DFT results

| crystal | system | functional | remark | result |
|---|---|---|---|---|
| clean C54 TiSi₂(001) surface | C atom (in C3H9Si; bonded to 3 H and Si, and to Ti of the surface) of reacted SiHMe3 (split into C3H9Si (on Si and Ti) and H (on Si and Ti)), surface concentration Γ = 0.64 nm⁻² | r2SCAN+rVV10 | the thin slab distorts; the surface is metastable, as it has a lower form; other products may be lower | shortest bond length C-H 1.09 Å; longest bond length C-H 1.10 Å; bond length C-Si 1.91 Å; bond length C-Ti (to the surface) 2.60 Å; height above the adsorbate-free surface's top heavy atom 2.6 Å |
| bare monoclinic-phase HfO₂ (1̄11) substrate | C atom (bonded to 2 H, C and Ga, and to Hf of the surface) of intact adsorbed GaEt3, surface concentration Γ = 0.76 nm⁻² | r2SCAN+rVV10 | - | shortest bond length C-H 1.10 Å; longest bond length C-H 1.11 Å; bond length C-C 1.53 Å; bond length C-Ga 2.08 Å; bond length C-Hf (to the surface) 2.78 Å; height above the adsorbate-free surface's top heavy atom 1.8 Å |
| bare Mo(110) surface | C atom (bonded to 3 H and Si, and to Mo of the surface; one of 2 alike) of intact adsorbed SiMe3(NHSiMe3), surface concentration Γ = 0.89 nm⁻² | r2SCAN+rVV10 | - | shortest bond length C-H 1.09 Å; longest bond length C-H 1.12 Å; bond length C-Si 1.87 Å; bond length C-Mo (to the surface) 2.69 Å; height above the adsorbate-free surface's top heavy atom 2.8 Å |
| surface of dried amorphous SiO₂, with exposed Si atoms under strain and 1.4 free OH per square nanometre | C atom (in C9H24N3Zr; bonded to 3 H and N; C-N 1.45 Å) of reacted Zr(NEtMe)4 (split into C9H24N3Zr (on O and Si) and C3H8N (on Si)), surface concentration Γ = 0.69 nm⁻² | r2SCAN+rVV10 | one small patch, and a learned potential made the glass; the surface is metastable, as it has a lower form; other products may be lower | shortest bond length C-H 1.09 Å; longest bond length C-H 1.10 Å; height above the adsorbate-free surface's top heavy atom 0.9 Å |
| bare Rh(111) surface | C atom (in CH3; bonded to 3 H, and to 2 Rh of the surface) of reacted SiMe3Cl (split into C2H6Si (on Rh), CH3 (on Rh) and Cl (on Rh)), surface concentration Γ = 1.01 nm⁻² | r2SCAN+rVV10 | other products may be lower | shortest bond length C-H 1.09 Å; longest bond length C-H 1.16 Å; shortest bond length C-Rh (to the surface) 2.12 Å; longest bond length C-Rh (to the surface) 2.31 Å; height above the adsorbate-free surface's top heavy atom 1.9 Å |
| bare Ru(0001) | C atom (bonded to 3 H and Si; C-Si 1.86 Å; one of 2 alike) of intact adsorbed SiHMe3, coverage 0.99 per nm² | r2SCAN+rVV10 | at best metastable, as a reacted form is lower | shortest bond length C-H 1.09 Å; longest bond length C-H 1.10 Å; height above the adsorbate-free surface's top heavy atom 4.1 Å |
| bare Cu(111) | C atom (bonded to 3 H and C) of intact adsorbed EtI, coverage 1.14 per nm² | r2SCAN+rVV10 | - | shortest bond length C-H 1.09 Å; longest bond length C-H 1.10 Å; bond length C-C 1.50 Å; height above the adsorbate-free surface's top heavy atom 3.5 Å |
| pristine wurtzite ZnO(101̄0) | C atom (in C2H6N; bonded to 3 H and N; one of 2 alike) of the adsorbed product of the step SiMe3(NMe2) → SiMe3* + NMe2*, surface concentration Γ = 0.75 nm⁻² | r2SCAN+rVV10 | the product may have lower forms | shortest bond length C-H 1.09 Å; longest bond length C-H 1.10 Å; bond length C-N 1.47 Å; height above the adsorbate-free surface's top heavy atom 2.3 Å |
| H-terminated Ge(100)-(2×1) (one H per dimer atom) | C atom (in C9H24HfN3; bonded to 3 H and N; one of 3 alike) of the adsorbed product of the step Ge-H* + Hf(NEtMe)4 → Ge-Hf(NEtMe)3* + HNEtMe, surface concentration Γ = 0.78 nm⁻² | r2SCAN+rVV10 | the product may have lower forms | shortest bond length C-H 1.10 Å; longest bond length C-H 1.11 Å; bond length C-N 1.45 Å; height above the adsorbate-free surface's top heavy atom 1.9 Å |
| hydroxylated α-Al2O3(0001), with 15.3 bridging OH per nm² | C atom (in C9H24HfN3; bonded to 2 H, N and C; one of 3 alike) of the adsorbed product of the step O-H* + Hf(NEtMe)4 → O-Hf(NEtMe)3* + HNEtMe, coverage 0.73 per nm² | r2SCAN+rVV10 | the product may have lower forms | shortest bond length C-H 1.09 Å; longest bond length C-H 1.10 Å; bond length C-N 1.46 Å; bond length C-C 1.53 Å; height above the adsorbate-free surface's top heavy atom 3.7 Å |
| bare W(110) surface | C atom (in C5H15N2Si; bonded to 3 H and Si, and to W of the surface) of reacted SiMe2(NMe2)2 (split into C5H15N2Si (on W) and CH3 (on W)), surface concentration Γ = 0.88 nm⁻² | r2SCAN+rVV10 | other products may be lower | shortest bond length C-H 1.09 Å; longest bond length C-H 1.13 Å; bond length C-Si 1.91 Å; bond length C-W (to the surface) 2.67 Å; height above the adsorbate-free surface's top heavy atom 2.8 Å |
| O-covered Ir(111) (0.25 ML, fcc sites, 2×2) | C atom (bonded to 3 H and N; one of 2 alike) of intact adsorbed HNMe2, surface concentration Γ = 0.98 nm⁻² | r2SCAN+rVV10 | - | shortest bond length C-H 1.08 Å; longest bond length C-H 1.09 Å; bond length C-N 1.48 Å; height above the adsorbate-free surface's top heavy atom 1.8 Å |